Crystal & Space group & System & Method & Remark & Result & observed \\
\hline
gas-phase dissociative electron attachment e⁻ + Mo(Me-amd) → Mo⁻ + Me-amd & - & Me-amd: N,N'-dimethylacetamidinato & CCSD(T)//ωB97X-D3(BJ) & not checked against measurements & 0 K thermochemical limit for the reaction 2.05 eV & - \\
β-ZrF4(-111) & - & ligand transfer F* + Hacac → acac* + HF, which hands acac to a top Zr atom (originally bonded to 6 F), 1.80 nm² cell & transition-state theory on rev-vdW-DF2//r2SCAN+rVV10 & r2SCAN+rVV10 missed its lab check on barriers; a higher saddle may lie on the way; the barrier may be largely the molecule's release from another site; the products lie above the transition state & log10 of the rate constant (s⁻¹) from the adsorbed state at 150 °C 1.6; log10 of the rate constant (s⁻¹) from the adsorbed state at 250 °C 3.6; log10 of the rate constant (s⁻¹) from the adsorbed state at 350 °C 5.0 & - \\
splitting of a free CrO$_2$Cl$_2$ molecule into neutral CrO$_2$Cl and Cl fragments & - & - & r2SCAN-D4//ωB97X-D3(BJ) & not checked against measurements; the double hybrid and the other functionals disagree & bond dissociation energy at 0 K 3.41 eV & - \\
AlN(10$\bar{1}$0) terminated by Al–NH$_2$ and N–H groups (one per surface Al and N, respectively) & - & reaction NH2* + H2S → SH* + NH3 (surface group's replacement), periodic cell with a 0.93 nm² cross section & RPBE//r2SCAN+rVV10 & not checked against measurements & adsorption energy prior to reaction (negative values indicate binding) 0.04 eV; E$_{rxn}$ (non-interacting reactants to non-interacting products) -0.11 eV; reaction energy ΔE at the best site sampled, with reactants and products at infinite separation -0.27 eV; pre-desorption reaction energy E$_{rxn}$ (vs. separated reactants) -0.14 eV; desorption energy E$_{des}$ of the gaseous product 0.02 eV & - \\
a-HfO$_2$ with a surface OH coverage of 6.7 per nm² & - & (2,4-dimethylpentadienyl)(ethylcyclopentadienyl)ruthenium adsorbed, lateral cell area: 1.19 nm² & r2SCAN+rVV10 & one patch of a glass that a learned potential made & shortest H–Hf distance between the molecule and the surface (H in the molecule, Hf in the surface) 2.81 Å; net molecular charge in the adsorbed state (Bader partitioning) 0.04 e & - \\
clean Ru(0001) & - & bis(cyclopentadienyl)ruthenium adsorbed on a full inhibitor layer of aniline (bound by aniline → C6H6N* + ½ H2; 1.9 per nm²), lateral cell area: 1.57 nm² & optB88-vdW//r2SCAN+rVV10 & not checked against measurements & adsorption energy of the intact molecule, negative when bound -0.97 eV & - \\
amorphous phase of GeS$_2$ & - & one Ar atom, at the bottleneck in one periodic cell, closest contact 3.02 Å between Ar of the gas and S of the glass, opening centred 2.48 Å from the nearest atom of the undisturbed structure & PBE0-D3(BJ) on r2SCAN+rVV10 geometries & not checked against measurements; a learned potential made the glass; the top is approximate, as no saddle converged & percolation barrier for permeation through the glass, measured from the free gas 0.67 eV; percolation barrier for diffusion through the glass, measured from the deepest site 0.80 eV & - \\
cubic Ni & Fm$\bar{3}$m & ferromagnetic state & r2SCAN on rescaled RPBE geometries & this functional tends to overestimate metals' moments & magnetization M 0.73 Bohr magnetons per atom & saturation moment per atom = 0.606 μB (at absolute zero) \\
bare Cu(111) & - & reaction HfI4 → HfI3* + I*, 0.88 nm² cell, gas at 10 Pa & transition-state theory on r2SCAN+rVV10 & this method missed its lab check on sticking probabilities & Arrhenius activation energy of the reaction from the adsorbed state at 250 °C 0.20 eV; lg(A/s⁻¹) for the forward reaction of the adsorbed reactant, T = 250 °C 12.3; log10 k$_{fwd}$ (k$_{fwd}$ in s⁻¹, adsorbed reactant) at 250 °C 10.4; log10 of the reverse rate constant in s⁻¹ at 250 °C 10.9; log10 of the forward rate per site in s⁻¹ at 250 °C, ignoring the reverse reaction 3.9 & - \\
Br-adsorbed Ir(111) (θ = 5.2 Br/nm², initially adsorbate-free surface) & - & removal of one surface atom as IrBr3(g), lateral cell area of 0.76 nm² & rev-vdW-DF2//r2SCAN+rVV10 & not checked against measurements; an upper bound & removal energy at the easiest site found, with any ligands taken from the surface 7.94 eV & - \\
Si-I & - & substitutional copper dopant ($\mathrm{Cu_{Si}}$), charge +1, spin 1, about C3v symmetry, nucleus: Cu with 4 Si at 2.35 to 2.42 Å, part of the defect and with the most spin & DD-PBE0 on HSE06 geometries & not checked against measurements; the ground state is unsure; rough, as it's sensitive to the k-mesh & nuclear quadrupole coupling constant e²qQ/h of ⁶³Cu -29.2 MHz & - \\
free-standing ($\bar{1}$01) slab of monoclinic (P21/c) Hf$_{0.5}$Zr$_{0.5}$O$_2$ with 8 cation layers & - & Hf and Zr on alternate atomic planes, top and bottom surfaces each with 3 O exchanged for 3 NH per 35 Å² cell & r2SCAN on r2SCAN+rVV10 geometries & not checked against measurements; sensitive to the arrangement of H & magnitude of the vacuum potential step across the slab 0.01 eV & - \\
gaseous NiH2 & - & name: nickel dihydride & PBE0-D3(BJ)//ωB97X-D3(BJ) & a ground state's spin is unsure & S–T gap E$_{singlet}$ − E$_{triplet}$ (without ZPVE) 0.24 eV & - \\
gas-phase dissociative electron attachment e⁻ + MoOCl(OMe) → MoOCl⁻ + OCH3 & - & - & B2GP-PLYP-D3(BJ)//ωB97X-D3(BJ) & not checked against measurements; a ground state's spin is unsure & 0 K thermochemical limit for the reaction 2.76 eV & - \\
a-SiOCN (11 at.% H, Si$_{40}$O$_{40}$N$_{18}$C$_{10}$H$_{14}$ supercell) & - & one HCl molecule & r2SCAN on r2SCAN+rVV10 geometries & not checked against measurements; the glass is a bond-switching model; for the intact gas, which may also react with the glass & E$_{sol}$ (most stable site, vs. free gas, < 0 if bound, median of 5 cells) -0.30 eV & - \\
gaseous SCl2⁻ & - & doublet, anion of: sulfur dichloride & ωB97X-D3(BJ) & - & harmonic wave number ν̃ of vibration 1 of 3 in order of increasing energy 112 cm-1; harmonic wave number ν̃ of vibration 2 of 3 in order of increasing energy 179 cm-1; harmonic wave number ν̃ of vibration 3 of 3 in order of increasing energy 303 cm-1 & - \\
gas-phase reaction GeF4(CO) → GeF4 + CO & - & - & PBE0-D3(BJ) & a ligand is only loosely held & Ge-C bond length to the leaving ligand in the reactant 3.177 Å; total bond order to the leaving ligand (Wiberg-Mayer analysis) 0.06; Q$_{Bader}$(L), L = leaving ligand, reactant geometry 0.02 e; vertical bond dissociation energy, electronic energy only 12 kJ/mol & - \\
gas-phase ion-pair formation e⁻ + InH2(NEtMe) → InH(NEtMe)⁺ + H⁻ + e⁻ & - & - & PBE0-D3(BJ)//ωB97X-D3(BJ) & not checked against measurements & 0 K thermochemical limit for the reaction 8.55 eV & - \\
a Ge dangling bond (backed by three Ge) near the interface of Al2O3 on Ge(001) & - & 0.7 Å into the Ge from interface 1, the upper (001) face of Ge against Al2O3, total charge 0, reaction: Ge-H → bare Ge + H in a nearby bond & r²SCAN & one path at one site in one model; the bonds that change differ from those named; may include a change elsewhere in the stack; not checked against measurements & reaction energy, ΔE 0.85 eV & - \\
reduced-density amorphous InGaZnO$_4$ (ρ = 5.53 g cm⁻³) & - & Zn atom (bonded to 4 O at 1.93 to 2.05 Å), melt-quench model no. 5, without defects & HSE06 on r2SCAN geometries & such values missed their lab check; a learned potential made the glass & ⁶⁷Zn NQCC (C_Q) 19.8 MHz & - \\
CuAl2 & I4/mcm & free-standing 1.84 nm thick (110) film, 17 atomic layers, both faces Al-terminated and cut 1.35 Å above the next Al layer, with 4.9 N atoms/nm² adsorbed in an ordered layer on the top face & r²SCAN & this method missed its lab check on elements' work functions & average work function of the top and bottom surfaces 4.54 eV & - \\
substitutional Y on the S site in freestanding 2H-MoS$_2$ monolayer & - & - & dielectric-dependent range-separated hybrid r2SCAN & such values missed their lab check & (1+/0) donor level above the valence band 0.97 eV; (1+/0) donor level below the conduction band 1.78 eV; (+1/0) transition level referenced to vacuum -5.69 eV; (0/1-) acceptor level above the valence band 2.03 eV; (0/1-) acceptor level below the conduction band 0.72 eV; (0/-1) transition level referenced to vacuum -4.63 eV & - \\
Nb on W's site in free-standing monolayer WS2 (2H) under 2% biaxial tension & - & - & r2SCAN+rVV10 & a lower bound, as the guest's own compounds aren't counted; not checked against measurements & ΔE$_f$, neutral charge state, W-rich, Nb supplied by bcc Nb -0.99 eV; ΔE$_f$, neutral charge state, S-rich, Nb supplied by bcc Nb -3.50 eV & - \\
amorphous Ga-Zn mixed oxide with a molar Ga-to-Zn ratio of 1:5 & - & Zn atom (bonded to 4 O; 3.92 Å from the defect) at an O vacancy (charge +2; the missing O was bonded to 4 Zn; nearest metals Zn at 2.1 Å, Zn at 2.3 Å, Zn at 2.3 Å, Zn at 2.4 Å and Zn at 2.9 Å) & LAK on r2SCAN geometries & such values missed their lab check; a learned potential made the glass; the sign means little, as η is near 1 & ⁶⁷Zn NQCC (C_Q) 15.3 MHz & - \\
gas-phase dissociative electron attachment e⁻ + InMe(NCO) → InMe + NCO⁻ & - & - & ωB97M-V//ωB97X-D3(BJ) & not checked against measurements & 0 K thermochemical limit for the reaction -0.91 eV & - \\
the reaction SiFN(CH3)2* → N(CH3)2* + SiF* on Si-terminated Mo3Si(110) & - & - & harmonic transition-state theory on r2SCAN+rVV10//rev-vdW-DF2 & the same calculation in rev-vdW-DF2 missed its lab check on barriers & log10 of the rate constant of the forward reaction in s⁻¹ at 200 °C 6.3; log10 of the rate constant of the forward reaction in s⁻¹ at 300 °C 7.7; log10 of the rate constant of the forward reaction in s⁻¹ at 400 °C 8.7; base-10 logarithm of the per-site reverse rate constant in s⁻¹ at 300 °C and unit coverages 10.5 & - \\
layered hexagonal (held flat) GaN with Zn on 8.33% of the cation sites and Si on 8.33% of the cation sites & - & stress-free, one quasi-random Ga40Zn4Si4N48 cell & HSE06 on r2SCAN+rVV10 geometries & this method missed its lab check & theoretical band gap (counting any defect levels) 2.74 eV & - \\
hexagonal SrCo$_2$Al$_9$ & P6/mmm & r2SCAN-optimized geometry & LAK & - & areal ballistic conductance for transport normal to the (0001) plane 0.265 ×10¹⁵ S/m²; areal ballistic conductance for transport normal to the (10$\bar{1}$0) plane 0.183 ×10¹⁵ S/m²; areal ballistic conductance for transport normal to the (11$\bar{2}$0) plane 0.180 ×10¹⁵ S/m²; areal ballistic conductance for transport normal to the (10$\bar{1}$1) plane 0.258 ×10¹⁵ S/m² & - \\
gaseous AlMe3(CO) & - & name: carbonyltrimethylaluminium & binary-encounter-Bethe (BEB) theory on Hartree-Fock orbitals with an ωB97M-V threshold & not checked against measurements & maximum total EI cross section 15.0 Å²; electron impact energy at maximum σ$_{ion}$ 72 eV & - \\
aqueous conversion of [Cu(C4H5NO4)(H2O)]⁻ (T-shaped, singlet, ligand bound by 1 amine N and 1 carboxyl O) to [Cu(C4H5NO4)(H2O)2]⁻ (seesaw, singlet, ligand bound by 1 amine N and 1 carboxyl O) & - & balanced by liquid water; ligand, in any protonation state: L-aspartate & PBE0-D3(BJ)/SMD//B3LYP-D4 with no outer waters & not checked against measurements & standard Gibbs energy change at 25 °C 4.2 kJ/mol & - \\
a rearranged form of amorphous Al2O3 with F, after replacing 3.6 O per nm² by 2 F each & - & 1.11 nm² cell & RPBE//r2SCAN+rVV10 & a rebuilt layer, which a real surface needn't reach; one patch of a glass that a learned potential made & ΔE$_{vac}$ vs. the unmodified surface (referenced to the potential deep in the slab) 0.30 eV & - \\
H-free amorphous silicon oxycarbide with 9 at.% C (Si$_{42}$C$_{10}$O$_{64}$ model) & - & reaction Si-O + HCl → Si-Cl + H-O of one molecule with one Si-O bond, attack at Si bearing 3 O and 1 C, leaving O attached to 2 Si with a bond angle of 125°, at one 1.68 Å bond selected for a low-energy product & PBE0-D3(BJ) on r2SCAN+rVV10 geometries & not checked against measurements; the glass is a bond-switching model & encounter complex energy relative to the infinitely separated molecule and glass -0.48 eV & - \\